GaAlAs2:O (P-4m2, [O] = 3.4×10²⁰ cm⁻³, 1.56% of As sites), ordered alloy, periodic array of neutral dopants, at the undoped r2SCAN lattice, site symmetry mm2, no spin-orbit coupling; TASK on r2SCAN geometries (remark: not checked against measurements; another form is close in energy, and other methods may prefer it); calculated mean energy of the second-lowest majority-spin in-gap impurity band relative to the VBM 1.59 eV; calculated lower band edge of the next-to-lowest majority-spin impurity band in the gap, above EV 1.50 eV; calculated E_top of the second-lowest majority-spin gap impurity band, referenced to EV 1.76 eV; filling of the second-lowest majority-spin impurity band in the gap 0.0 %; fraction of the second-lowest majority-spin impurity band in the gap localized on O 4 %; projected weight on the oxygen dopant's neighbours of the second-lowest majority-spin impurity band in the band gap 48 %
cubic diamond (Fd-3m) with 1.56% substitution of C by Tl (dopant density 2.8×10²¹ cm⁻³), periodic array of neutral dopants, at the undoped r2SCAN lattice, no spin-orbit coupling; HSE06 on r2SCAN geometries (remark: not checked against measurements; the valence band edge is ill-defined); calculated mean energy of the second-lowest majority-spin in-gap impurity band relative to the VBM 0.91 eV; calculated lower band edge of the next-to-lowest majority-spin impurity band in the gap, above EV 0.73 eV; calculated E_top of the second-lowest majority-spin gap impurity band, referenced to EV 1.22 eV; filling of the second-lowest majority-spin impurity band in the gap 100 %; fraction of the second-lowest majority-spin impurity band in the gap localized on Tl 25 %; projected weight on the thallium dopant's neighbours of the second-lowest majority-spin impurity band in the band gap 35 %
InGaZnO4 (R3m) with Re on 11.1% of the Ga sites (1.4×10²¹ cm⁻³), crystal with Ga and Zn in separate layers, periodic array of neutral dopants, at the undoped r2SCAN lattice, site symmetry m, no spin-orbit coupling; HSE06 on r2SCAN geometries (remark: not checked against measurements; another form is close in energy, and other methods may prefer it); calculated mean energy of the second-lowest majority-spin in-gap impurity band relative to the VBM 1.79 eV; calculated lower band edge of the next-to-lowest majority-spin impurity band in the gap, above EV 1.70 eV; calculated E_top of the second-lowest majority-spin gap impurity band, referenced to EV 1.87 eV; filling of the second-lowest majority-spin impurity band in the gap 100 %; fraction of the second-lowest majority-spin impurity band in the gap localized on Re 64 %; projected weight on the rhenium dopant's neighbours of the second-lowest majority-spin impurity band in the band gap 22 %